formula	space group	case	method	remark	result
amorphous In-Ga-Zn oxide (In:Ga:Zn = 3:1:1)	-	In atom (bonded to 6 O; 2.70 Å from the defect) at interstitial H (charge +1; as a hydroxyl; nearest metals Zn at 2.4 Å, Zn at 2.4 Å, In at 2.7 Å, In at 2.9 Å and Ga at 3.0 Å)	r2SCAN	such values missed their lab check, which had only other elements; a learned potential made the glass	C_Q(¹¹⁵In) -169 MHz; electric field gradient asymmetry parameter 0.81
diamond cubic Si	Fd-3m	Ge on Si's site next to interstitial Cu, net spin 0 μB at charge +1 and 1 μB at charge 0	r2SCAN	depends on the cell's size; such energies were too low in their lab check	Eem^vert (e⁻ capture, initial q = +1) 0.10 eV; Franck-Condon photoionization energy for electron release from charge 0 0.11 eV; vertical emission energy for radiative capture of a hole by the defect in charge state 0 0.66 eV; E_abs for hole photoemission to the valence band from q = +1 (vertical) 0.68 eV
α-AlF₃(011̄2) at the pentacoordinated surface site	-	reaction Al* + 3 F* + 3 CH3COOH(g) → Al vacancy + Al(CH3COO)3(g) + 3 HF(g) at a top Al atom (originally bonded to 5 F), cell area 1.92 nm²	HSE06-D3(BJ)//r²SCAN+rVV10	r2SCAN+rVV10 missed its lab check on which materials etch	overall energy of reaction per atom etched 4.82 eV
amorphous In-Ga oxide (In:Ga = 1:5)	-	metal atom (of those within 4 Å) whose 1s level changes most at interstitial H (charge +1)	HSE06 ΔSCF on r²SCAN geometries	not checked against measurements; a learned potential made the glass; without the cell's charged background, about 0.2 eV higher per unit of positive charge; some sites include a lasting rearrangement of the glass	Ga 2p XPS binding-energy shift from the element's average in the defect-free film (mean over 24 Ga-occupied sites) 0.17 eV; minimum Ga 2p core-level binding-energy shift over 24 Ga sites (relative to the Ga mean in the defect-free film) -0.32 eV; Ga 2p chemical shift with respect to the average Ga 2p binding energy in the defect-free film, highest of 24 sites where that atom is gallium 0.89 eV; Ga 2p core-level shift (CLS) averaged over the 16 sites with 4 O as bonded neighbours and referenced to the mean Ga binding energy in the defect-free film 0.19 eV; Ga 2p core-level shift (CLS) averaged over the 6 sites with 5 O as bonded neighbours and referenced to the mean Ga binding energy in the defect-free film 0.16 eV; In 3d XPS binding-energy shift from the element's average in the defect-free film (mean over 8 In-occupied sites) -0.05 eV
a-Si₂N₂O (1.7 NH₂ nm⁻², 3.4 OH nm⁻², 3.4 NH nm⁻²)	-	etch step (*N)(*O)2Si(NH2) + HCl(g) → (*N)(*O)SiCl(NH2) + *OH (HCl breaking the Si-O back bond), Si site with initial bond lengths Si-O 1.63, 1.64 Å and Si-N 1.71, 1.72 Å, breaking the 1.63 Å bond, 1.18 nm² cell	HSE06-D3(BJ)//r²SCAN+rVV10	r2SCAN+rVV10 missed its lab check on barriers; a higher saddle may lie on the way; its edge-sharing tetrahedra may be unusually reactive; one patch of a glass that a learned potential made; one site of one small amorphous model; the saddle covers only a later part of the step; the saddle covers only part of the step; the surface is metastable, as it has a lower form	reverse barrier height 0.27 eV
O vacancy decorated with 2 F atoms in the interfacial region of SiO₂ on the polar faces of GaN	-	GaN(0001̄)/a-SiO₂, N face, interface 2, distance 1.4 Å into a-SiO₂	HISS	one site in one model; includes a wider rearrangement of the stack; not checked against measurements	passivation energy referenced to molecular F₂ (negative = exothermic, EF at mid-gap of GaN) -6.92 eV; passivation reaction energy (negative if exothermic) from 2 HF, releasing H2 (Fermi level at mid-gap of GaN) -0.84 eV
adlayer of Me-amd on Al/Cu-terminated θ-CuAl2(101)	-	1.41 nm² cell, Me-amd: N,N'-dimethylacetamidinate	optB88-vdW//rev-vdW-DF2	not checked against measurements; the surface itself rearranges; may be far too high, as forms that rebuild the surface were set aside	adsorbate formation energy, averaged over all adsorbates at 5.0/nm², with respect to CH₄(g), NH₃(g) and H₂(g) 4.09 eV
alpha-quartz silicon dioxide	-	complex formed by Mg substituting for Si and a K interstitial (Mg_{Si}–Kᵢ), charge 0, spin 1/2, about C1 symmetry, nucleus: O with 2 Si at 1.62 Å, 2.54 Å from the atom with the most spin	HSE06	HSE06, which gave the structure, may spread the hole too far	atomic p spin population ρp (PAW sphere) 0.036 electrons
diffusion of W along the fcc Rh Σ5 (210)[001] symmetric tilt GB	-	-	PBEsol	the same calculation in r2SCAN missed its lab check	segregation energy from the energetically most favorable site in bulk rhodium (negative if exothermic) -0.08 eV
a-InGaZnO (In:Ga:Zn = 3:1:2)	-	In atom (with a share of the trapped electrons; neighbours O at 2.14, 2.14, 2.23, 2.56 and 2.62 Å; nearest metal In at 3.05 Å; 1.74 Å from the defect) at an O vacancy with one H 2.0 Å away (charge -1; as H on metal; the missing O was bonded to 3 In; the metals nearest to the vacant site are In at 1.7 Å, In at 1.7 Å, In at 2.2 Å, Ga at 3.6 Å and Ga at 3.6 Å)	LAK on r²SCAN geometries	such values missed their lab check, which had only other elements; a learned potential made the glass; metals trap two of the electrons, and in HSE06 such forms are almost never as stable as charge +1; the sign means little, as η is near 1	C_Q(¹¹⁵In) -221 MHz; electric field gradient asymmetry parameter 0.88
adsorbate-free rutile-type TiO₂(110)	-	ordered monolayer of the alcohol C8H18O (R-OH → RO* + H*, R = octyl, H* on a surface anion), coverage 3.49 molecules nm⁻², 2 per surface cell	BEEF-vdW on rev-vdW-DF2 geometries	this kind of calculation missed its lab check; sensitive to the slab's thickness; such changes were mostly too negative; protons moved, so the layer isn't quite the equation's product	ΔΦ (vacuum level shift, no band bending) -1.60 eV
molybdenum monophosphide (MoP)	P6̄m2	freestanding (112̄0) thin film (t = 1.13 nm), 7 layers of atoms, upper face decorated with ordered fluorine adatoms (5.6 nm⁻²), J ∥ [11̄00], T = 300 K	RPBE on rescaled r²SCAN geometries	not checked against measurements; functionals differ widely on its moments	ballistic conductance per unit width for a Fermi level shift of -0.2 eV 4.04 G₀/nm; ballistic conductance per unit width for a Fermi level shift of -0.1 eV 2.90 G₀/nm; ballistic conductance per unit width for a Fermi level shift of +0.1 eV 3.37 G₀/nm; ballistic conductance per unit width for a Fermi level shift of +0.2 eV 3.17 G₀/nm